Simulation summary

formula  symmetry  case  theory  remark  result
interstitial H near the interface of monoclinic HfO2(001) on amorphous SiO2  -  1.5 Å into the amorphous SiO2 from interface 1, bonded to 1 O at charge +1, bonded to 1 Si at charge -1  TASK  one site in one model; a metastable level in HSE06; the H stays a proton, with its electrons on the stack's own atoms; the same calculation in HSE06 missed its lab check  thermodynamic transition level ε(+1/0) referenced to the valence band maximum of monoclinic HfO$_2$ 4.92 eV; thermodynamic transition level ε(0/-1) referenced to the valence band maximum of monoclinic HfO$_2$ 2.10 eV
Si  -  defect pair of O at an interstitial site and a substitutional Zn dopant, charge -1, spin 1/2, about Cs symmetry, nucleus: Si with 4 Si at 2.35 to 2.36 Å, 7.27 Å from the atom with the most spin  r2SCAN on HSE06 geometries  -  spin-up minus spin-down electron count in the atom's Voronoi cell 0.035 electrons
InGaZnO4  P2/m  S on O's site, Ga and Zn ordered in rows, charge +3, spin 1/2, on the O site with 3 In and 1 Zn at a mean 2.12 Å, about C1 symmetry, nucleus: S with 1 O at 1.63 Å, 1 Zn at 2.37 Å and 1 In at 2.49 Å, part of the defect and with the most spin  hybrid DFT (HSE06)  this charge is never the stable one  ³³S quadrupolar coupling constant C$_Q$ 44.9 MHz; asymmetry parameter of the electric-field-gradient (EFG) tensor 0.83; spin-up minus spin-down electron count in the atom's Voronoi cell 0.485 electrons; atomic s spin population ρ$_s$ (PAW sphere) 0.022 electrons; spin-up minus spin-down p occupation in the atom's PAW sphere 0.314 electrons; N$_d$↑ − N$_d$↓ in the atom's PAW sphere 0.007 electrons
Mo(110)/a-Al$_2$O$_3$/Mo(110)  -  mean line of the regular Mo atoms inside the electrode in a stack  PBEsol ΔSCF on r2SCAN geometries  one small model of the interface; the stack has a lower, rebuilt form  Mo 3d5/2 core-level binding energy referenced to E$_F$ and calibrated against one experimental peak 228.13 eV
Si_2O≡Si dangling bond near the interface in Si(001)/SiO$_2$/HfO$_2$  -  0.5 Å into the Si from interface 4, the lower (001) face of Si against SiO2, total charge 0, reaction: Si-H + H2O → Si-OH + H2  r2SCAN + harmonic transition-state theory  one path at one site in one model; more than one step, with one saddle converged; only H's modes are counted; no tunnelling; not checked against measurements  hydrogen/deuterium rate ratio of the forward reaction at 125 °C 4.0; hydrogen/deuterium rate ratio of the forward reaction at 400 °C 2.5
Cu (111), bare  -  reaction HfCl4 → HfCl3* + Cl* at a full inhibitor layer of hexafluoroacetylacetone (enol) (bound by Hhfac → C5HO2F6* + ½ H2; 2.7 per nm²), in-plane cell area 1.48 nm²  r2SCAN+rVV10  the inhibitors move aside, over an unknown barrier  Bader charge of the reacting Cu atom at the transition state 0.14 e; Bader charge of the reacting Hf atom at the transition state 2.54 e; Bader charge of the reacting Cl atom at the transition state -0.62 e
gaseous RhBr3  -  name: rhodium tribromide  ωB97X-D3(BJ)  a ground state's spin is unsure  r(Rh-Br) (center to ligand) 2.288 angstrom; Br–Rh–Br interatomic angle 101 deg
Al2O3 on Ge(001)  -  Ge atom (bonded to 4 Ge at 2.46 to 2.50 Å; 1.8 Å into the Ge from the interface) in a stack  hybrid DFT (HSE06)  one small model of the interface  IAO atomic charge of germanium in the electronic ground state -0.10 e
non-crystalline Ta$_{54}$Al$_{36}$C$_{10}$  -  rapidly cooled from the liquid state  LDA on PBEsol geometries  a learned potential made the glass  DOS at the Fermi level 0.55 states/(eV atom)
amorphous InGaO_x (In/Ga = 1/1)  -  O atom (bonded to 2 In and 1 Ga; 2.35 Å from the defect) at interstitial H (charge +1; as a hydroxyl; nearest metals Ga at 2.5 Å, Ga at 2.6 Å, In at 2.7 Å, In at 3.0 Å and In at 3.0 Å)  HSE06 on r2SCAN geometries  such values missed their lab check; a learned potential made the glass  ¹⁷O quadrupole coupling C_Q (eQV_zz/h) 3.54 MHz
the reaction Al(CH3)2ClI* → Al(CH3)ClI* + CH3* on Al-terminated Al3Ti(110)  -  -  rev-vdW-DF2  this method puts whole depositions too far uphill  ΔE of reaction with adsorbates at infinite separation -0.32 eV
Si(OEt)4 adsorbed on fluorinated monoclinic HfO2(001), with 7.6 bridging F per nm²  -  adsorbed without dissociation, 0.95/nm²  rev-vdW-DF2//r2SCAN+rVV10  not checked against measurements; one of several forms of this termination; the surface is metastable, as it has a lower form; at best metastable, as a reacted form is lower in r2SCAN+rVV10  ΔE$_{ads}$ (negative means binding) -1.55 eV